Calculated properties

With r2SCAN meta-GGA, we obtain for an O atom (bonded to 1 In, 1 Ga and 1 Zn; 3.40 Å from the defect) at interstitial H (charge +1; as a hydroxyl; nearest metals Zn at 2.5 Å, In at 2.6 Å, Zn at 2.6 Å, Ga at 2.7 Å and Zn at 2.9 Å) in low-density amorphous InGaZnO<sub>4</sub> (5.53 g/cm³) (remark: not checked against measurements; a learned potential made the glass; the structure isn't a minimum in HSE06; includes a lasting rearrangement of the glass; without the cell's charged background, about 0.2 eV higher per unit of positive charge; with the core hole its sign may differ) an O 1s binding energy shift without final-state effects, relative to the O average in the defect-free film of -0.17 eV and an O 1s binding energy shift without final-state effects, relative to the same atom in the absence of the defect of 0.17 eV.